Formula	Symmetry	Functional	Result
cubic Cs₂Po	Fm-3m	r2SCAN+rVV10	first-neighbor distance r(Cs–Po) 3.91 angstrom
Y5ScAu6	Immm	r2SCAN meta-GGA	first-neighbor distance r(Sc–Au) 2.95 angstrom; first-neighbor distance r(Y–Au) 3.03 angstrom
monoclinic Zr₂Hf₃N₄	C2/m	r2SCAN meta-GGA	first-neighbor distance r(Hf–N) 2.21 angstrom; first-neighbor distance r(Zr–N) 2.27 angstrom
orthorhombic SnSr₂Se₄	Ama2	r2SCAN+rVV10	first-neighbor distance r(Sn–Se) 2.52 angstrom; first-neighbor distance r(Sr–Se) 3.00 angstrom
hexagonal CoBa₃N₃	P6₃/m	r2SCAN meta-GGA	first-neighbor distance r(Co–N) 1.79 angstrom; first-neighbor distance r(Ba–N) 2.76 angstrom
monoclinic Ga₂Te₂ICl	Cm	r2SCAN+rVV10	first-neighbor distance r(Ga–Cl) 2.16 angstrom; first-neighbor distance r(Ga–I) 2.50 angstrom; first-neighbor distance r(Ga–Te) 2.65 angstrom
rhombohedral MnMgTl₂O₆	R3	r2SCAN meta-GGA	first-neighbor distance r(Mn–O) 1.89 angstrom; first-neighbor distance r(Mg–O) 2.05 angstrom; first-neighbor distance r(Tl–O) 2.16 angstrom
monoclinic ReCs₃Cl₂F₆	C2/m	r2SCAN meta-GGA	first-neighbor distance r(Re–F) 1.88 angstrom; first-neighbor distance r(Cs–F) 3.28 angstrom; first-neighbor distance r(Cs–Cl) 3.41 angstrom